Calculated properties

| Compound | System | Method | Remark | Result |
|---|---|---|---|---|
| A-type lanthana | $\mathrm{N_{O}}$ center, spin magnetic moments of 0 and 1 μB in charge states +7 and +6, respectively, metastable in charge state +7 | r²SCAN | it has rearranged away from the named sites; one charge is never the lowest (negative U); an unsure charge correction; one charge would lose its carrier to a band; the host also self-traps holes; such barriers missed their lab check, and real ones can be far lower | classical hole-capture energy barrier from the crossing of the configuration-coordinate curves, initial charge +6 0.77 eV |
| the gas-phase oxygen transfer Pt(CH3)2(CO) + N2O → PtO(CH3)2(CO) + N2 | - | transition-state theory with Eckart tunneling on PBE0-D3(BJ)//ωB97X-D3(BJ) | the same calculation in ωB97M-V missed its lab check on rates; a lower saddle may exist; a far lower saddle may exist | log10(k$_∞$/cm³ molecule⁻¹ s⁻¹) at 100 °C -34.7; log10(k$_∞$/cm³ molecule⁻¹ s⁻¹) at 200 °C -30.1; log10(k$_∞$/cm³ molecule⁻¹ s⁻¹) at 300 °C -27.0; log10(k$_∞$/cm³ molecule⁻¹ s⁻¹) at 400 °C -24.9 |